Computed values

At the DFT-PBEsol level, pyrite-type PdSb$_2$ (on the lattice of AuSb2) shows an electronic density of states near the Fermi level (within about 0.4 eV) of 0.415 states/eV per atom. At the DFT-PBE level, rock-salt YSe [Fm$\bar{3}$m, #225] shows an electronic density of states near the Fermi level (within about 0.4 eV) of 0.461 states/eV per atom. According to optB88-vdW, LiScAl$_6$ [Fm$\bar{3}$m, #225] has an electronic density of states near the Fermi level (within about 0.4 eV) of 0.348 states/eV per atom, a maximum phonon frequency at Γ (simulation cell) of 351.1 cm⁻¹ and an enthalpy of mixing ΔH$_{mix}$ from the Pm$\bar{3}$m end members ScAl$_3$ and LiAl$_3$ of 6.535 meV per atom. According to DFT-PBE, LiZn$_3$ [P6$_3$/mmc, #194] (remark: doubtful) has an electronic density of states near the Fermi level (within about 0.4 eV) of 0.260 states/eV per atom. At the TPSS level, CoNiSi$_4$ [P4/mmm, #123] shows an electronic density of states near the Fermi level (within about 0.4 eV) of 0.208 states/eV per atom. At the DFT-PBEsol level, ThCr2Si2-type ScCo$_2$Si$_2$ shows an electronic density of states near the Fermi level (within about 0.4 eV) of 0.551 states/eV per atom, a Hill-averaged shear modulus G$_H$ of 97.26 GPa, a polycrystalline Young's modulus (Hill) of 245.4 GPa, a stiffness matrix element C11 of 271.8 GPa, a stiffness matrix element C12 of 126.5 GPa and a stiffness matrix element C13 of 111.5 GPa. At the revPBE level, IrPd$_3$ [Pm$\bar{3}$m, #221] shows an electronic density of states near the Fermi level (within about 0.4 eV) of 1.535 states/eV per atom and a mixing energy relative to Pd and Ir in the Fm$\bar{3}$m structure of 150.0 meV per atom. According to DFT-PBE, In2SbN [P-4m2] has an electronic density of states near the Fermi level (within about 0.4 eV) of 0.441 states/eV per atom. According to DFT-PBEsol, Sc$_6$InSnC$_2$ [Fm$\bar{3}$m, #225] has an electronic density of states near the Fermi level (within about 0.4 eV) of 0.355 states/eV per atom, a Hill-averaged shear modulus G$_H$ of 88.37 GPa, a polycrystalline Young's modulus (Hill) of 208.1 GPa, a maximum phonon frequency at Γ (simulation cell) of 533.9 cm⁻¹, an enthalpy of mixing ΔH$_{mix}$ from the Pm$\bar{3}$m end members Sc$_3$InC and Sc$_3$SnC of -11.66 meV per atom and an isotropic Poisson ratio (VRH) of 0.177. According to DFT (LDA), PtBi$_2$ [Pa$\bar{3}$, #205] (on the lattice of PtSb2) has an electronic density of states near the Fermi level (within about 0.4 eV) of 0.268 states/eV per atom. At the DFT-r2SCAN level, B2 ScCu [Pm$\bar{3}$m, #221] shows an electronic density of states near the Fermi level (within about 0.4 eV) of 0.677 states/eV per atom. According to DFT-PBEsol, Au [Fm-3m] has an electronic density of states near the Fermi level (within about 0.4 eV) of 0.321 states/eV per atom, a Hill-averaged shear modulus G$_H$ of 23.64 GPa, a polycrystalline Young's modulus (Hill) of 67.86 GPa, a stiffness matrix element C11 of 191.8 GPa, a stiffness matrix element C12 of 165.4 GPa and a stiffness matrix element C44 of 34.90 GPa. When Au (Fm-3m) is measured, the shear modulus is 27.5 GPa, the Young's modulus is 77 GPa (298 K, commercially pure), the C11 is 192.5 GPa (single crystal), the C12 is 157 GPa (fcc, single crystal, 298 K) and the C44 is 40 GPa (single crystal).